| formula | symmetry | functional | theoretical band-gap energy [eV] |
|---|---|---|---|
| lithium barium bromide LiBaBr₃ | R-3c | HSE06 | 5.3 |
| Fr2GeH6 | R3m | HSE06 | 3.6 |
| Rb2Te2 | I4/mmm | HSE06 | 0.8 |
| rubidium copper indium chloride Rb₂CuInCl₆ | R3 | r2SCAN+rVV10 | 1.1 |